Calculated properties

| compound | symmetry | theory | remark | calculated band gap [eV] | expt. |
|---|---|---|---|---|---|
| Ba2CaIn2O6 | I4/mmm | DFT-HSE06 | - | 2.29 | - |
| Ba2PrSbO6 | Fm-3m | DFT-HSE06 | 4f levels left out | 5.69 | - |
| CsF6Rb2Zn | P21/c | DFT-HSE06 | - | 0.79 | - |
| K2Ge3As3 | Pnnm | DFT-HSE06 | - | 1.81 | - |
| Ba2F8PuTl | I-4m2 | DFT-HSE06 | - | 3.62 | - |
| F6MnSnTl2 | R-3 | r²SCAN+U | - | 2.39 | - |
| diamond cubic Si | - | GW (G₀W₀@r²SCAN) | - | 1.33 | band gap 1.11 eV (300 K) |
| ZrMn4Ge6 | Fmm2 | DFT-HSE06 | - | 0.00 | - |
| Au3Ca5 | I4/mcm | DFT-r2SCAN | - | 0.00 | - |
| PPaS | I4/mmm | DFT-r2SCAN | - | 0.00 | - |
| YTeCl | Pmmn | r²SCAN+rVV10 | - | 1.49 | - |
| Pt8GeSi2 | C2/m | DFT-HSE06 | - | 0.00 | - |
| BaCu3Sb2 | C2/m | DFT-r2SCAN | - | 0.00 | - |
| S2Se3SnY6 | C2/m | DFT-r2SCAN | - | 0.00 | - |
| CuFe2PdPt4 | P4mm | DFT-r2SCAN | - | 0.00 | - |
| monoclinic Ba2MgO7Si2 | - | DFT-HSE06 | - | 6.25 | Ba2MgO7Si2 (phase not stated): band gap 7.44 eV (approximate, host of Eu-doped phosphor, photoluminescence excitation) |
| Cs3Er2PrTe6 | C2/m | DFT-HSE06 | 4f levels left out | 1.89 | - |
| FeHfO6Sr2 | Fm-3m | DFT-HSE06 | - | 0.00 | - |
| Y2AlSi3 | Fmmm | DFT-r2SCAN | - | 0.00 | - |
| C28H20N4O10 | P-1 | DFT-HSE06 | - | 1.58 | - |
| Cs2F12Fe3Zn | C2/m | DFT-HSE06 | - | 1.24 | - |
| Cs2YScSe4 | P-3m1 | r²SCAN+rVV10 | - | 1.90 | - |
| CaCu2Y | Amm2 | DFT-r2SCAN | - | 0.00 | - |
| LiBrO4·H2O | C2/c | DFT-HSE06 | - | 5.67 | - |
| AsGeZr | P4/nmm | DFT-r2SCAN | - | 0.00 | - |
| IrLa3Sb | Pnma | r²SCAN+rVV10 | - | 0.00 | - |
| Cl6NpTlV | P-31c | r²SCAN+U | - | 2.67 | - |
| KPtPaTe3 | Cmcm | r²SCAN+rVV10 | - | 0.35 | - |
| C12H26Br2N2O2 | P-1 | DFT-HSE06 | - | 6.40 | - |
| C18H16N2O2 | P-1 | DFT-HSE06 | - | 2.98 | - |
| Cd2K2O7Si2 | P-31m | DFT-HSE06 | - | 4.40 | - |
| MnAsO4·H2O | C2/c | DFT-HSE06 | - | 3.81 | - |